Computed values

According to MS0, Ge substituting for Al in Sr4Al6O12S (I-43m) (1 in 12) (remark: doubtful: it includes the strain energy of another functional's geometry) has an energy of substitution of 5.93 eV.

According to r²SCAN, the Ge_In defect (8-fold site) in In3Ir (P42/mnm, no. 136) (sublattice concentration 1/24) has an energy of substitution of 0.93 eV.

At the r2SCAN+D3(BJ) level, the Cu_Ag defect (5-fold site) in SnAg3Ba (I4mm, no. 107) (sublattice concentration 1/15) shows an energy of substitution of 0.30 eV.

According to SCAN+rVV10, the W_Ta defect in Ta2HfK3O9 (P-3m1, no. 164) (sublattice concentration 1/6) (remark: doubtful: it includes the strain energy of another functional's geometry) has an energy of substitution of 0.62 eV.